First-principles data

the orthorhombic YAlO3 (001)/cubic Mo (110) interface was studied in r2SCAN+rVV10 (remark: this method missed its lab check), where its film's through-thickness static dielectric constant κ equals 17.3.
hexagonal CaTa4O11 (10-12)/orthorhombic OsAs2 (001) was studied in r2SCAN+rVV10 with HSE06 band edges, where its VBO (CaTa4O11 − OsAs2) equals -3.10 eV and its CBO (CaTa4O11 − OsAs2) equals 0.60 eV.
the cubic Sc2O3 (100)/orthorhombic ZrO2 (100) interface was studied in r2SCAN+rVV10, where its ideal work of separation equals 1.80 J/m², its minimum interfacial distance equals 2.09 angstrom and its interface dipole equals -0.23 eV.
Ag(001) on ZnO(10−10) (wurtzite structure) was studied in r2SCAN+rVV10 with HSE06 band edges, where its electron injection barrier equals 0.28 eV. Measurements on Ag on ZnO find a Schottky barrier for electrons of 0.8 eV ((0001) face, chemically cleaned, air-exposed, C-V).
the orthorhombic InS (101)/cubic CsF (110) interface was studied in r2SCAN+rVV10, where its ideal work of separation equals 0.56 J/m², its minimum interfacial distance equals 2.14 angstrom and its interface dipole equals 2.72 eV.
Within r2SCAN meta-GGA, the interface between largely disordered MoPb and a-Al2O3, interfacial oxygen 2 nm⁻² (remark: a learned potential made the glass; this method failed its lab check) is found to have an eWF of 4.354 eV.
the monoclinic MoTe2 (001)/cubic PrN (100) interface was studied in r2SCAN+rVV10, where its minimum interfacial distance equals 3.31 angstrom and its interface dipole equals 1.48 eV.
Within r2SCAN+rVV10, P3m1 CuScS2(11-20) on F-43m InSb(110) is found to have an ideal work of separation of 0.57 J/m², a minimum interfacial distance of 2.61 angstrom and an interface dipole of 0.02 eV.
Within r2SCAN with HSE06 band edges, the interface between RhTe and ZnSe (001) (remark: this method failed its lab check) is found to have an electron injection barrier of 1.79 eV and a hole injection barrier of 0.50 eV.
NbSn2 on Ge(001) was studied in r2SCAN meta-GGA, where its interfacial energy γ equals 0.88 J/m².
the cubic ScRh3 (100)/TiSi2 (010) (Cmcm) interface was studied in r2SCAN+rVV10, where its ideal work of separation equals 5.53 J/m², its minimum interfacial distance equals 2.28 angstrom and its Φ(ScRh3) − Φ(TiSi2) equals -0.38 eV.
the interface between HfSi2(010) and Si(001) was studied in HSE06 hybrid DFT (remark: an idealized interface; the same calculation in r2SCAN failed its lab check), where its ΦBn equals 0.28 eV and its φB,p equals 0.88 eV.
1L-MoSTe/1L-PtSeTe was studied in r2SCAN+rVV10 with HSE06 band edges (remark: this method failed a lab check: barrier for holes), where its VBO (PtSeTe − MoSTe) equals 0.005 eV.
Within r2SCAN+rVV10, the hexagonal GaS (0001)/6H SiC (0001)B interface is found to have an ideal work of separation of 0.51 J/m², a minimum interfacial distance of 2.36 angstrom and an interface dipole of -0.77 eV.
the interface between crystalline Hf3TiC4 and a-ZrO2, interfacial oxygen 2 nm⁻² was studied in r2SCAN meta-GGA (remark: a learned potential made the glass; this method failed its lab check), where its eWF equals 3.364 eV.
Within r2SCAN+rVV10, the Cu (110)/ML antimonene contact is found to have an unrelaxed work of separation W_sep of 1.206 J/m², a height of the monolayer above the substrate surface of 2.389 angstrom, a contact work function of 4.489 eV and a change in vacuum level upon adsorption of the 2D material of -0.382 eV.